Simulation summary

- Y-Rh-Ni-Ga compound Y2RhNi3Ga4 (C222), Co_Ni (4-fold site), site fraction 1/9: PBEsol density of states within about 0.4 eV of the Fermi level 0.613 states/eV per atom
- As3 S1 Sc8 Te4 (R-3m), Vac_Sc^0 (next to 3 As and 3 Te), 32-atom host supercell: r2SCAN density of states within about 0.4 eV of the Fermi level 0.415 states/eV per atom
- scandium cobalt selenide Sc7Co2Se2 (Imm2): MACE-MPA-0 (machine-learned potential) lowest optical phonon at the zone centre (negative if imaginary) 92.97 cm⁻¹
- Ni-Ag-Al compound NiAg2Al5 (R3m): r2SCAN lattice constant a 2.853 Å, lattice constant c 52.56 Å
- palladium rhodium sulfide PdRh2S4 (I4_1/amd), Rh_S^0, relative to the pure elements, supercell of 28 atoms: PET-MAD-S 1.6 (machine-learned potential) formation energy 3.32 eV
- Cr-Ga-Sn compound Cr12GaSn2 (I4/m): LDA (remark: doubtful: it includes the strain energy of another functional's geometry) energy of mixing from Cr4Sn and Cr4Ga in the I4/m structure -1.022 meV/atom
- Np1 O1 S1 (P4/nmm): HSE12s (remark: doubtful) calculated band gap 0.00 eV
- As1 Sb3 Te3 (C2/m), Vac_Te^0 (site 2 of 3), relative to the pure elements, supercell of 42 atoms: r2SCAN+D3(BJ) (remark: doubtful: it includes the strain energy of another functional's geometry) formation energy 1.78 eV
- Ta-Mn-Nb-Ni compound Ta4Mn5NbNi2 (C2/m): r2SCAN mean distance from Nb to its 6 nearest neighbours 2.432 Å, mean distance from Mn to its 6 nearest neighbours 2.408 Å
- Cu-Pd-Au compound CuPdAu7 (P312): rMS-RPBEl calculated band gap 0.00 eV
- tantalum molybdenum nitride TaMoN (P4/nmm), (110)-oriented surface, 8.7 Å slab: r2SCAN+SOC density of states within about 0.2 eV of the Fermi level 0.420 states/eV per atom
- titanium vanadium sulfide Ti2VS3 (P6_322): LDA calculated band gap 0.00 eV